DFT results

Within HSE06 on r²SCAN geometries, an O atom (bonded to 1 In and 2 Ga; 4.00 Å from the defect) at interstitial H (charge +1; as a hydroxyl; nearest metals Ga at 2.4 Å, Ga at 2.5 Å, Ga at 3.2 Å, Ga at 3.2 Å and In at 3.5 Å) in amorphous 2:3:1 indium-gallium-zinc oxide (remark: such values missed their lab check; a learned potential made the glass; includes a lasting rearrangement of the glass) is found to have a NQCC C_Q for ¹⁷O of 3.42 MHz.
An O atom (bonded to 1 In, 2 Ga and 1 Zn at 1.82 to 2.16 Å) in amorphous In-Ga-Zn oxide (In:Ga:Zn = 1:2:1) (defect-free, quenched sample 5) was studied in DFT (r2SCAN) (remark: such values missed their lab check; a learned potential made the glass), where its NQCC C_Q for ¹⁷O equals -2.35 MHz and its electric field gradient asymmetry parameter equals 0.44.
Within HSE06 on r²SCAN geometries, an O atom (bonded to 3 In at 2.05 to 2.14 Å) in amorphous 4:1:1 indium-gallium-zinc oxide (quenched sample no. 5, free of defects) (remark: such values missed their lab check; a learned potential made the glass) is found to have a NQCC C_Q for ¹⁷O of 3.19 MHz.
Within LAK on r²SCAN geometries, an O atom (bonded to 3 Ga and 1 Zn; 3.53 Å from the defect) at an O vacancy (charge +2; the missing O was bonded to 1 Ga and 3 Zn; nearest metals Ga at 2.1 Å, Zn at 2.2 Å, Zn at 2.3 Å, Zn at 2.4 Å and Zn at 3.7 Å) in amorphous Ga-Zn oxide (Ga:Zn = 1:1) (remark: such values missed their lab check; a learned potential made the glass; the sign means little, as η is near 1) is found to have a NQCC C_Q for ¹⁷O of 2.31 MHz.
Within HSE06 on r²SCAN geometries, an O atom (bonded to 3 Ga at 1.88 to 1.96 Å) in amorphous In-Ga oxide (In:Ga = 1:5) (defect-free, quenched sample 8) (remark: such values missed their lab check; a learned potential made the glass) is found to have a NQCC C_Q for ¹⁷O of 4.98 MHz.
Within DFT (r2SCAN), an O atom (bonded to 3 Ga; 2.79 Å from the defect) (the higher in coupling of 2 such) at an O vacancy holding one H (charge +1; as H on metal; the missing O was bonded to 3 Ga; nearest metals Ga at 1.9 Å, Ga at 2.2 Å, Ga at 2.2 Å, Ga at 3.2 Å and Ga at 3.4 Å) in Ga2O3 (amorphous) (remark: such values missed their lab check; a learned potential made the glass) is found to have a NQCC C_Q for ¹⁷O of 6.46 MHz and an electric field gradient asymmetry parameter of 0.28.
An O atom (bonded to 2 In and 2 Zn; 3.82 Å from the defect) at an O vacancy (charge 0; the missing O was bonded to 1 In and 2 Zn; nearest metals Zn at 1.6 Å, Zn at 1.6 Å, In at 1.9 Å, Zn at 3.3 Å and Zn at 3.4 Å) in amorphous In-Zn mixed oxide with a molar In-to-Zn ratio of 1:2 was studied in DFT (r2SCAN) (remark: such values missed their lab check; a learned potential made the glass), where its NQCC C_Q for ¹⁷O equals 1.55 MHz and its electric field gradient asymmetry parameter equals 0.80.
Within DFT (r2SCAN), an O atom (bonded to 3 Zn at 1.88 to 1.96 Å) in amorphous In-Zn oxide (In:Zn = 1:3) (defect-free, quenched sample 5) (remark: such values missed their lab check; a learned potential made the glass) is found to have a NQCC C_Q for ¹⁷O of 3.38 MHz and an electric field gradient asymmetry parameter of 0.61.
An O atom (bonded to 3 In and 1 Ga; 3.28 Å from the defect) at an O vacancy (charge +2; the missing O was bonded to 2 In and 1 Zn; nearest metals Zn at 2.2 Å, In at 2.3 Å, In at 2.9 Å, Ga at 3.0 Å and In at 3.6 Å) in amorphous In-Ga-Zn oxide (In:Ga:Zn = 10:1:1) was studied in HSE06 on r²SCAN geometries (remark: such values missed their lab check; a learned potential made the glass), where its NQCC C_Q for ¹⁷O equals 2.71 MHz.
An O atom (bonded to 2 In and 2 Zn; 2.91 Å from the defect) at interstitial H (charge -1; as a hydroxyl; nearest metals Zn at 2.4 Å, Zn at 2.5 Å, Zn at 2.5 Å, Zn at 2.6 Å and In at 3.0 Å) in amorphous In-Zn mixed oxide with a molar In-to-Zn ratio of 2:1 was studied in LAK on r²SCAN geometries (remark: such values missed their lab check; a learned potential made the glass; it may ionize in a larger cell; metals trap two of the electrons, and in HSE06 such forms are almost never as stable as charge +1), where its NQCC C_Q for ¹⁷O equals -2.33 MHz.
Within HSE06 on r²SCAN geometries, an O atom (bonded to 4 Zn; 3.39 Å from the defect) at an O vacancy holding one H (charge -1; as H on metal; the missing O was bonded to 4 Zn; nearest metals Zn at 1.9 Å, Zn at 2.0 Å, Zn at 2.1 Å, Zn at 2.2 Å and Zn at 3.4 Å) in amorphous Ga-Zn oxide (Ga:Zn = 1:5) (remark: such values missed their lab check; a learned potential made the glass; it may ionize in a larger cell; metals trap two of the electrons, and in HSE06 such forms are almost never as stable as charge +1; the sign means little, as η is near 1) is found to have a NQCC C_Q for ¹⁷O of -2.27 MHz.
An O atom (bonded to 3 Ga; 2.64 Å from the defect) at an O vacancy (charge 0; the missing O was bonded to 2 In and 2 Ga; nearest metals Ga at 1.5 Å, In at 1.8 Å, In at 2.2 Å, Ga at 2.5 Å and Ga at 3.7 Å) in amorphous In-Ga mixed oxide with a molar In-to-Ga ratio of 1:2 was studied in DFT (r2SCAN) (remark: such values missed their lab check; a learned potential made the glass), where its NQCC C_Q for ¹⁷O equals 5.57 MHz and its electric field gradient asymmetry parameter equals 0.37.